[PET-MAD-S 1.6 (machine-learned potential)] kesterite Cu₂ZnSiS₄: Hill shear modulus = 32.95 GPa, isotropic Young's modulus in the Voigt–Reuss–Hill (VRH) scheme = 86.91 GPa, elastic modulus C11 = 106.2 GPa, elastic modulus C12 = 65.69 GPa, elastic modulus C13 = 67.18 GPa, elastic modulus C33 = 106.7 GPa
[PET-OMat-S (machine-learned potential)] Ta₂W₃Ti₂ (#166): Hill shear modulus = 33.55 GPa, isotropic Young's modulus in the Voigt–Reuss–Hill (VRH) scheme = 95.06 GPa, elastic modulus C11 = 233.7 GPa, elastic modulus C12 = 164.8 GPa, elastic modulus C13 = 168.7 GPa, elastic modulus C33 = 241.5 GPa